First-principles data

1. CaCo3 (space group R-3m): r²SCAN μ_0M 0.92 T, DOS spin polarization at E_F -56 %
2. triclinic Ba7Nb3O15 (space group P1, No. 1): r²SCAN μ_0M 0.028 T
3. tetragonal Ni5Cu2Ga (space group I4/mmm, No. 139): r²SCAN μ_0M 0.23 T, DOS spin polarization at E_F -29 %
4. monoclinic Cs2SrV3F12 (space group C2/m, No. 12): r2SCAN+U μ_0M 0.27 T